Simulation summary

HfZrO4 [Pc, No. 7], magnesium replacing hafnium neighboring silicon replacing hafnium (Mg_{Hf}–Si_{Hf}), polar orthorhombic phase, Hf and Zr in alternate (001) planes, charge -1, spin 1/2, about C1 symmetry, nucleus: Hf with 7 O at 2.08 to 2.22 Å, 3.51 Å from the atom with the most spin / HSE06 (remark: this charge is never the stable one) / net spin on the atom (in its Voronoi cell): -0.002 electrons / net d spin on the atom (in its PAW sphere): -0.001 electrons
amorphous InGaZnO_x (In/Ga/Zn molar ratio 1/1/2), hydroxyl's O at interstitial H (charge -1; with two electrons trapped on metals) / LAK on r²SCAN geometries (remark: such values missed their lab check; a learned potential made the glass; most sites may ionize in a larger cell; some sites aren't minima in HSE06; most sites include a lasting rearrangement of the glass; most sites are probably less stable than at charge +1) / size of the quadrupole coupling C_Q of ¹⁷O (mean over 33 sites): 5.66 MHz / size of the quadrupole coupling C_Q of ¹⁷O (lowest of 33 sites): 3.16 MHz / size of the quadrupole coupling C_Q of ¹⁷O (highest of 33 sites): 7.25 MHz / scatter (1σ) of the size of the quadrupole coupling C_Q of ¹⁷O (over 33 sites): 1.02 MHz / size of the quadrupole coupling C_Q of ¹⁷O (mean over the 3 sites where it's bonded to 1 Ga and 1 Zn): 5.74 MHz / size of the quadrupole coupling C_Q of ¹⁷O (mean over the 3 sites where it's bonded to 2 In and 1 Ga): 5.00 MHz
reaction of Ta(CH3O)5 with HI to form Ta(CH3O)4I and CH3OH in the gas phase / ωB97M-V//ωB97X-D3(BJ) (remark: this method missed its lab check on transition metals' reaction enthalpies) / reaction enthalpy at 298 K: -19.7 kJ/mol / Gibbs energy of reaction at 100 °C and 1 bar: -22.6 kJ/mol / Gibbs energy of reaction at 200 °C and 1 bar: -23.4 kJ/mol / Gibbs energy of reaction at 300 °C and 1 bar: -24.2 kJ/mol / Gibbs energy of reaction at 400 °C and 1 bar: -24.9 kJ/mol
gas-phase ligand exchange Ru(MeCp)2 + AlCl3 → Ru(MeCp)Cl + Al(MeCp)Cl2 / transition-state theory with Eckart tunneling on PBE0-D3(BJ)//ωB97X-D3(BJ) (remark: not checked against measurements; in ωB97M-V at 300 °C it's limited by the products' separation, so only an upper bound) / log10 of the rate constant in cm³ molecule⁻¹ s⁻¹ (100 °C, high-pressure limit): -39.8 / log10 of the rate constant in cm³ molecule⁻¹ s⁻¹ (200 °C, high-pressure limit): -33.0 / log10 of the rate constant in cm³ molecule⁻¹ s⁻¹ (300 °C, high-pressure limit): -28.5 / log10 of the rate constant in cm³ molecule⁻¹ s⁻¹ (400 °C, high-pressure limit): -25.4
non-crystalline ZnSnO3, reaction Sn-O + H2 → Sn-H + H-O of one molecule with one Sn-O bond, at one 2.09 Å bond picked as typical, with the attacked Sn bonded to 6 O, and the leaving O to 2 Sn and 1 Zn at angles of 98° and 108° to the bond, before the molecule comes / r²SCAN+rVV10 (remark: a learned potential made the glass) / Bader charge of the attacked Sn: 2.55 e / Bader charge of the leaving O: -1.29 e
OsAl [Pm-3m], Si migration by the vacancy mechanism, on Al's site, paired with a vacancy of Al / PBEsol on r²SCAN geometries (remark: the same calculation in r2SCAN missed its lab check; an upper bound) / activation energy of diffusion at a fixed vacancy concentration: 3.72 eV
α-cristobalite SiO2(101) surface with 4.9 single silanol groups per nm², band of the antisymmetric Ru-C stretch of CH bonded to two C and Ru (one mode per cell) at the reacting site after the step O-H* + Ru(EtCp)(dmpd) → O-Ru(EtCp)* + Hdmpd (dmpd = 2,4-dimethylpentadienyl), 1.6 nm² cell / r²SCAN+rVV10 (remark: the product may have lower forms) / mean length of the stretching bonds: 2.095 Å / Cartesian force constant between the bond's two atoms (along the bond): 9.5 eV/Å² / share of the named motion in the band: 51 %
amorphous InGaZnO4 with 6.9 OH per nm², reaction O-InEt2* + H2O → O-InEt(OH)* + C2H6 (co-reactant's ligand exchange; following O-H* + InEt3 → O-InEt2* + C2H6; the grafted In is bonded to two O of the surface), 1.16 nm² cell / HSE06-D3(BJ)//r²SCAN+rVV10 (remark: r2SCAN+rVV10 missed its lab check on barriers; one patch of a glass that a learned potential made; other bonds change too; the barrier may be largely the molecule's release from another site) / activation barrier (from the adsorbed state): 1.37 eV / transition-state energy (relative to the separated reactants): 0.57 eV / reverse barrier (from the adsorbed products): 1.39 eV